crystal  method  d<sub>min</sub>(adatom–Au) at the saddle point of the lowest-energy hopping path [angstrom]  transition-state height above the clean surface's topmost atom, for the lowest-barrier hop [angstrom]  Bader charge at the transition state for the most favourable hop [e]  absolute Hirshfeld spin moment of the adatom at the saddle point of the easiest hop [μ_B]
silicon adatom on gold (111)  r²SCAN+rVV10  2.34  1.61  0.94  0.00